Simulation summary

At the PBEsol ΔSCF on r2SCAN+rVV10 geometries level, a surface Ti atom (bonded to 5 O, and to S of the adsorbate; 1.6 Å below the adsorbate-free surface's top heavy atom) beside intact adsorbed MeSH on hydroxylated anatase TiO2(001), with 4.7 terminal OH per nm² (coverage 0.78 per nm²) (remark: its lab check passed, but had no case like this; the real surface's full reconstruction is left out; less sure for a transition metal in a compound) shows a ΔBE(Ti 2p3/2) vs. the substrate peak of -0.16 eV.